crystal & space group & system & theory & result & experiment \\
\hline
Cd$_{3}$TeS$_{2}$ & C2, no. 5 & - & optB88-vdW & theoretical direct gap E$_{g}$,dir 0.434 eV & - \\
PbLaS$_{2}$F & P4/nmm, no. 129 & at the lattice parameters of BaLaS$_{2}$F & HISS+SOC & theoretical direct gap E$_{g}$,dir 1.742 eV & - \\
CsKRb$_{2}$Mg$_{4}$P$_{4}$ & I4mm, no. 107 & +1% equibiaxial strain in (100) & evGW@r²SCAN & theoretical direct gap E$_{g}$,dir 2.861 eV & - \\
CS$_{2}$ & R-3c, no. 167 & pressure: 8 GPa & r²SCAN+rVV10 & theoretical direct gap E$_{g}$,dir 2.008 eV & - \\
monoclinic Ga$_{2}$O$_{3}$ & - & -2% equibiaxial strain in (001) & HSE06 & theoretical direct gap E$_{g}$,dir 4.463 eV & unstrained Ga2O3 (β, C2/m): smallest direct gap 4.9 eV (ARPES) \\
Ge$_{8}$S$_{3}$Se$_{4}$Te & R3m, no. 160 & - & PBE0 & theoretical direct gap E$_{g}$,dir 1.507 eV & - \\
WO$_{2}$F$_{2}$ & Cmcm, no. 63 & - & r²SCAN+rVV10 & theoretical direct gap E$_{g}$,dir 4.490 eV & - \\
CsZnTlCl$_{4}$ & I4mm, no. 107 & - & HSE06 & theoretical direct gap E$_{g}$,dir 5.019 eV & - \\
Cs$_{3}$Sc$_{2}$AlSb$_{3}$H$_{3}$ & R3, no. 146 & - & HISS+SOC & theoretical direct gap E$_{g}$,dir 2.410 eV & - \\
hexagonal InGaO$_{3}$ & P6$_{3}$/mmc, no. 194 & - & PBEsol+SOC & theoretical direct gap E$_{g}$,dir 1.762 eV & InGaO3 (β-Ga2O3 type, C2/m): band gap 3.3 eV (approximate) \\
zinc-blende CdO & - & pressure: 3 GPa & TPSSh & theoretical direct gap E$_{g}$,dir 0.475 eV & CdO (rocksalt, Fm-3m) at ambient pressure: smallest direct gap 2.35 eV (direct optical gap) \\
Ag$_{3}$TaSSe$_{3}$ & R3m, no. 160 & - & HSE06 & theoretical direct gap E$_{g}$,dir 3.032 eV; direction-averaged hole mass m$_{h}$ (harmonic mean) 0.667 m₀ & - \\
Sr2TaNO3 & Cmcm & -3.6% biaxial strain in the (010) plane & LMBJ & theoretical direct gap E$_{g}$,dir 2.019 eV & - \\
Mg2CdZnO4 & Cm & +1% biaxial strain in the (001) plane & HSE06 & theoretical direct gap E$_{g}$,dir 2.943 eV & - \\
InAl$_{3}$N$_{4}$ & R3m, no. 160 & - & HSE06 & theoretical direct gap E$_{g}$,dir 2.474 eV & - \\
Pb$_{2}$Sn$_{2}$Se$_{2}$STe & Cm, no. 8 & - & HSE06 & theoretical direct gap E$_{g}$,dir 0.540 eV & - \\